DFT results

With BEEF-vdW, we obtain for WNbZrN5 in Pnma (compare: mixture) a BEEF-vdW formation energy of -0.814 eV atom⁻¹, a BEEF-vdW ensemble standard deviation of the formation energy of 0.217 eV atom⁻¹, a spread of ΔE = E − E(competing-phase mixture) of 28 meV per atom and a fraction of ensemble samples in which its formation from the competing phases is energetically favourable of 41 %.
With BEEF-vdW, we obtain for Hf2AgSe4 in P2/m (compare: mixture) a BEEF-vdW formation energy of -1.009 eV atom⁻¹, a BEEF-vdW ensemble standard deviation of the formation energy of 0.113 eV atom⁻¹, a spread of ΔE = E − E(competing-phase mixture) of 34 meV per atom and a fraction of ensemble samples in which its formation from the competing phases is energetically favourable of 0.00 %.
With BEEF-vdW, we obtain for Ta2MoC2 in P4/nmm (compare: mixture) a BEEF-vdW formation energy of -0.501 eV atom⁻¹, a BEEF-vdW ensemble standard deviation of the formation energy of 0.161 eV atom⁻¹, a spread of ΔE = E − E(competing-phase mixture) of 9 meV per atom and a fraction of ensemble samples in which its formation from the competing phases is energetically favourable of 100 %.
Calculations on sodium beryllate in Ibam (compare: mixture) with BEEF-vdW yield a BEEF-vdW formation energy of -1.914 eV atom⁻¹, a BEEF-vdW ensemble standard deviation of the formation energy of 0.273 eV atom⁻¹, a spread of ΔE = E − E(competing-phase mixture) of 14 meV per atom and a fraction of ensemble samples in which its formation from the competing phases is energetically favourable of 32 %.